DFT results

We ran GGA-PBE on lead chloride (PbCl₂) (No. 225) and found that its calculated Eg (direct) is 3.804 eV. Experiment gives PbCl2 (orthorhombic, Pnma) a band gap of 4.88 eV (298 K).
We ran GW (G0W0 from PBE) on the barium copper sulfide BaCu₂S₂ (No. 139) and found that its calculated Eg (direct) is 0.804 eV. Measurements on BaCu2S2 (α, Pnma) find a band gap of 2.3 eV.